First-principles data

Cl at the asymmetric 31° grain boundary (-5 -3 4)/(-3 2 1) in θ-CuAl2, lowest arrangement found, 3.63 solute atoms per nm² by DFT-r2SCAN (remark: not checked against measurements; the solute changed the boundary's structure) → average segregation energy per solute atom relative to the most stable site in bulk CuAl2 (negative if bound) -2.02 eV